Calculated properties

| Crystal | Symmetry | System | Theory | Result |
|---|---|---|---|---|
| cubic Mn4P6N12S | I-43m | temperature: 600 K | DFT-r2SCAN | frequency below which heat is carried in 100 nm grains (50%) 88 cm-1; frequency below which heat is carried in 100 nm grains (90%) 455 cm-1 |
| Cs3(B12H12)I | R-3m | at 300 K | DFT-r2SCAN | frequency below which heat is carried in 100 nm grains (90%) 78 cm-1 |
| triclinic TeS | P1 | temperature: 300 K | r2SCAN+rVV10 | frequency below which heat is carried in 100 nm grains (50%) 36 cm-1; frequency below which heat is carried in 100 nm grains (90%) 72 cm-1 |
| hexagonal strontium sulfate | P6422 | temperature: 600 K | DFT-r2SCAN | frequency below which heat is carried in 100 nm grains (50%) 58 cm-1 |
| rhombohedral Mg3Si9B36C | R3m | temperature: 300 K | DFT-r2SCAN | frequency below which heat is carried in 100 nm grains (50%) 274 cm-1 |
| cubic Ag3Sn2Si3P6 | I-43m | temperature: 300 K | DFT-r2SCAN | frequency below which heat is carried in 100 nm grains (50%) 42 cm-1; frequency below which heat is carried in 100 nm grains (90%) 289 cm-1 |
| Ba3SrZn2W2O12 | R3m | at 300 K | DFT-r2SCAN | frequency below which heat is carried in 100 nm grains (50%) 114 cm-1; frequency below which heat is carried in 100 nm grains (90%) 406 cm-1 |
| Sr5V3O12Br | P63/m | at 300 K | DFT-r2SCAN | frequency below which heat is carried in 100 nm grains (50%) 51 cm-1 |
| Gd3Ga5O12 | Ia-3d | at 300 K | DFT-r2SCAN | frequency below which heat is carried in 100 nm grains (50%) 56 cm-1; frequency below which heat is carried in 100 nm grains (90%) 167 cm-1 |
| triclinic BaCuO2(O2) | P-1 | temperature: 300 K | DFT-r2SCAN | frequency below which heat is carried in 100 nm grains (90%) 128 cm-1 |
| SrCaB5O9Cl·H2O | P1 | at 300 K | DFT-r2SCAN | frequency below which heat is carried in 100 nm grains (50%) 146 cm-1 |
| monoclinic CeH2CP2O6 | C2/m | temperature: 600 K | r2SCAN+U | frequency below which heat is carried in 100 nm grains (90%) 611 cm-1 |
| hexagonal Ba3Rh(CN)3 | P63/m | temperature: 300 K | DFT-r2SCAN | frequency below which heat is carried in 100 nm grains (50%) 51 cm-1 |
| cubic calcium scandium silicate | Ia-3d | temperature: 300 K | DFT-r2SCAN | frequency below which heat is carried in 100 nm grains (50%) 100 cm-1; frequency below which heat is carried in 100 nm grains (90%) 273 cm-1 |
| kieserite-type MnSeO4·H2O | - | temperature: 300 K | r2SCAN+U | frequency below which heat is carried in 100 nm grains (90%) 196 cm-1 |
| rhombohedral KBBF | R-3c | temperature: 300 K | DFT-r2SCAN | frequency below which heat is carried in 100 nm grains (50%) 275 cm-1 |
| Ca3N2 | Ia-3 | at 300 K | DFT-r2SCAN | frequency below which heat is carried in 100 nm grains (50%) 83 cm-1; frequency below which heat is carried in 100 nm grains (90%) 201 cm-1 |
| triclinic Nd2Cu(SO4)2(TeO3)2 | P-1 | temperature: 300 K | DFT-r2SCAN | frequency below which heat is carried in 100 nm grains (90%) 246 cm-1 |
| triclinic AgH3C5O3S | P-1 | temperature: 300 K | DFT-r2SCAN | frequency below which heat is carried in 100 nm grains (90%) 113 cm-1 |
| trigonal sodium palladium carbide Na2PdC2 | P-3m1 | temperature: 300 K | DFT-r2SCAN | frequency below which heat is carried in 100 nm grains (90%) 406 cm-1 |
| rhombohedral Ag2MnTeO6 | R3 | temperature: 600 K | r2SCAN+U | frequency below which heat is carried in 100 nm grains (50%) 112 cm-1; frequency below which heat is carried in 100 nm grains (90%) 329 cm-1 |
| skutterudite iridium triphosphide | Im-3 | temperature: 600 K | DFT-r2SCAN | frequency below which heat is carried in 100 nm grains (50%) 94 cm-1; frequency below which heat is carried in 100 nm grains (90%) 178 cm-1 |
| orthorhombic rubidium metavanadate | Pbcm | temperature: 300 K | DFT-r2SCAN | frequency below which heat is carried in 100 nm grains (50%) 211 cm-1 |
| NaYRuH6 | F-43m | at 600 K | DFT-r2SCAN | frequency below which heat is carried in 100 nm grains (90%) 179 cm-1 |
| PbB5O7F3 | Cmc21 | at 300 K | DFT-r2SCAN | frequency below which heat is carried in 100 nm grains (50%) 142 cm-1 |
| rhombohedral KSn4(PO4)3 | R3c | temperature: 300 K | DFT-r2SCAN | frequency below which heat is carried in 100 nm grains (90%) 119 cm-1 |
| orthorhombic AgP3O9 | C2221 | temperature: 300 K | DFT-r2SCAN | frequency below which heat is carried in 100 nm grains (50%) 76 cm-1; frequency below which heat is carried in 100 nm grains (90%) 334 cm-1 |
| trigonal RhSi2O(PO4)3 | P321 | temperature: 600 K | DFT-r2SCAN | frequency below which heat is carried in 100 nm grains (50%) 60 cm-1 |
| rhombohedral silver tantalate | R3c | temperature: 300 K | DFT-r2SCAN | frequency below which heat is carried in 100 nm grains (50%) 115 cm-1; frequency below which heat is carried in 100 nm grains (90%) 332 cm-1 |
| K2SmMoO4(PO4) | Ibca | at 300 K | DFT-r2SCAN | frequency below which heat is carried in 100 nm grains (50%) 125 cm-1 |
| orthorhombic Na3LiP2O7 | C2221 | temperature: 300 K | DFT-r2SCAN | frequency below which heat is carried in 100 nm grains (50%) 77 cm-1 |
| Yb(OH)2Cl | Pnma | at 300 K | r2SCAN+rVV10 | frequency below which heat is carried in 100 nm grains (90%) 309 cm-1 |